DFT results

Calculations on the (010) surface of Na2Li2NpO5 (Cm) (9.0 Å film) with hybrid DFT (HSE06) yield an electron affinity of 1.73 eV. Calculations on a (010) surface slab of AlScO$_3$ (thickness: approx. 8 Å, indexing: ordered cell, substitution: Y for outermost Sc) with SOGGA yield an electron affinity of 1.49 eV. Calculations on a (110) surface slab of Ga$_2$Cs$_2$As$_2$O (thickness: approx. 8 Å, indexing: ordered cell, substitution: Rb for outermost Cs) with HISS yield an electron affinity of 1.64 eV. Calculations on the (11-20) surface of rhombohedral BiInSe$_2$ (R3m) (film 4.2 angstroms in thickness) with HSEsol yield an electron affinity of 3.06 eV. With r²SCAN+D3(BJ), we obtain for a two-dimensional structure of rhombohedral SbSeCl (R-3m) (1L) (remark: doubtful) an electron affinity of 5.24 eV. With BEEF-vdW, we obtain for the (100) surface of MgZnO2 (Pna21) (8.5 Å film) an electron affinity of 3.74 eV. Calculations on a (110) surface slab of MgC$_2$ (~14 Å thick, outermost C replaced by Ge) with DFT (LDA) yield an electron affinity of 4.22 eV. Calculations on the (100) surface of tetragonal MgS (P4$_2$/mnm) (film 10.2 angstroms in thickness) with DFT-PBEsol yield an electron affinity of 3.29 eV. With rVV10, we obtain for a sheet of SiSe2 (P-4m2) (3 layers) an electron affinity of 4.19 eV. Calculations on the (010) surface of InAlPSb (Cc) (17.0 Å film) with DFT (LDA) yield an electron affinity of 4.24 eV. With DFT (LDA), we obtain for the (101) surface of TlSe-type InTlTe$_2$ (film 5.4 angstroms in thickness) an electron affinity of 4.24 eV. Calculations on the (010) surface of Cd2OS (Cm) (5.8 Å film) with DFT (r2SCAN) yield an electron affinity of 4.32 eV. With hybrid DFT (HSE06), we obtain for a (110) surface slab of VTlCs$_2$F$_6$ (slab thickness of about 13 Å) (remark: doubtful) an electron affinity of 2.57 eV. Calculations on the (100) surface of Sc2V3O8 (C2/m) (14.9 Å film) with hybrid DFT (HSE06) yield an electron affinity of 1.00 eV. Calculations on the (11-20) surface of trigonal PbRaTeO$_6$ (P312) (film 5.5 angstroms in thickness) with DFT (r2SCAN) yield an electron affinity of 5.07 eV. With hybrid DFT (HSE06), we obtain for the (11-20) surface of rhombohedral LaSrAsS (R3m) (film 4.3 angstroms in thickness) an electron affinity of 2.01 eV. With HISS, we obtain for the (100) surface of monoclinic SnSrS$_2$ (P2$_1$/m) (film 4.2 angstroms in thickness) an electron affinity of 2.08 eV. With hybrid DFT (HSE06), we obtain for the (100) surface of La2NBi (P4/nmm) (9.5 Å film) (remark: doubtful: this k-mesh is coarse for a metal) an electron affinity of 2.24 eV. With r²SCAN+D3(BJ), we obtain for a two-dimensional structure of rhombohedral As$_2$SSe$_2$ (R-3m) (1L) an electron affinity of 4.40 eV. Calculations on a neutral missing Pt atom (v$_\text{Pt}$) in a sheet of Pt$_2$SnO$_6$ (27 atoms/cell) with DFT-PBEsol (remark: doubtful) yield an electron affinity of 7.45 eV. Calculations on a two-dimensional structure of YI$_3$ with HLE16 yield an electron affinity of 4.71 eV. With hybrid DFT (HSE06), we obtain for S-site Te (Te$_\text{S}$) (site 2 of 3) in a sheet of Pt$_2$HfS$_3$Se$_3$ (1/9 substitution) an electron affinity of 4.37 eV. Calculations on the (110) surface of tetragonal NbNiO$_4$ (I4$_1$md) (film 9.3 angstroms in thickness) with DFT-PBEsol yield an electron affinity of 6.68 eV. With rev-vdW-DF2, we obtain for a sheet of LaHCl2 (R3m) (1 layer) an electron affinity of 3.63 eV.